DFT results

Q: What does r²SCAN give for a Zn atom (bonded to 5 O; 3.68 Å from the defect) at interstitial H (charge -1; as H on metal; nearest metals Zn at 1.6 Å, Ga at 2.2 Å, Ga at 2.6 Å, Ga at 3.0 Å and Zn at 3.1 Å) in amorphous In-Ga-Zn oxide (In:Ga:Zn = 1:1:4) (remark: such values missed their lab check; a learned potential made the glass; usually not the lowest form at this charge; includes a lasting rearrangement of the glass)?
A: The electric quadrupole interaction constant C_Q(⁶⁷Zn) is 22.0 MHz and the asymmetry ηQ of the quadrupole coupling tensor is 0.57.

Q: What does r²SCAN+rVV10 give for tetragonal (P42/nmc) HfO2 with Sn on 6.25% of the cation sites (clamped to the polar phase's (111) plane at -2% biaxial strain, in its own lowest orientation, one quasi-random Hf30Sn2O64 cell) (remark: the tetragonal cell is distorted, and is tetragonal only on average)?
A: The average bond length of Sn is 2.075 Å.

Task: estimate the HSE result for the Y_Hf-Mg_Hf associate in orthorhombic HfO2 (Pca21) (lowest-energy configuration for each charge state) (remark: not checked against measurements).
Answer: relaxation volume at charge -1, Fermi level at the top of the valence band 7.5 Å3, relaxation volume for q = -1, EF at the CBM 6.1 Å3, formation energy shift per percent of tensile biaxial (001) strain, q = -1, at EF = EV -56 meV/% and formation energy strain slope, uniaxial tension ∥ [100], q = -1, EF − E_VBM = 0 66 meV/%

Task: estimate the r²SCAN+rVV10 result for the band of the Si-N stretch of NH2 bonded to Si (mixed with the motion of the slab's own bonds; 5 modes per cell) at the reacting site before the step Mo(CO)6 → Mo(CO)5* + CO on NH2/NH-terminated β-Si3N4(0001) (6.0 NH2 nm⁻², 6.0 NH nm⁻²) (1.5 nm² supercell) (remark: not checked against measurements).
Answer: infrared intensity I⊥ (per cell, field perpendicular to the surface plane) 110 km/mol

Task: estimate the PBEsol ΔSCF on r²SCAN+rVV10 geometries result for a C atom (in a molecule with no bond to the surface; bonded to 3 H and C; one of 3 alike) of intact adsorbed GaEt3 on adsorbate-free Rh (111) facet (surface coverage 1.01 nm⁻²) (remark: its lab check passed, but had no case like this; at best metastable, as a reacted form is lower; a charge-transfer final state, so the main line may lie higher).
Answer: C 1s core-level binding energy (CLBE, Fermi-level reference, aligned to one measured peak) 284.29 eV

Q: What does r²SCAN+rVV10 give for Ca,Ta-codoped polar orthorhombic HfO2 (Pca2₁) with 3.12% Ca and 6.25% Ta on the cation sites (fully relaxed at zero stress, one Hf29Ta2CaO64 special quasirandom structure, uniform switching path that exchanges the polar and spacer layers) (remark: this method missed its lab check; another path to the same state is lower; real films switch at far lower fields)?
A: The intrinsic coercive field from max. dE/dP along the path, forward switching is 15.3 MV/cm and the homogeneous-switching coercive field from the path's steepest slope, backward is 14.4 MV/cm.

Q: What does HSE06 ΔSCF on r²SCAN+rVV10 geometries give for a C atom (in C6H18N3Ti; bonded to 3 H and N; one of 6 alike) of the adsorbed product of the step Ti(NMe2)4 → Ti(NMe2)3* + NMe2* on clean InP(110) surface (surface coverage 0.68 nm⁻²) (remark: not checked against measurements; the product may have lower forms)?
A: The C 1s binding energy shift with respect to C bonded to 3 H and N in gaseous tetrakis(dimethylamido)titanium, average of 8 such atoms is -0.14 eV.

Task: estimate the r²SCAN result for Sc diffusing by the vacancy mechanism in hexagonal TaN (P-6m2) (Ta-site substitutional–vacancy pair, vacancy also on the Ta site).
Answer: Bader charge on Sc in the most stable configuration 1.66 e, Sc magnetic moment in the lowest-energy configuration 0 μB, defect-induced volume change upon relaxation, lowest-energy state -3.1 Å3, closest Sc-N contact in the lowest-energy structure 2.22 Å and closest Sc-Ta contact in the lowest-energy structure 2.83 Å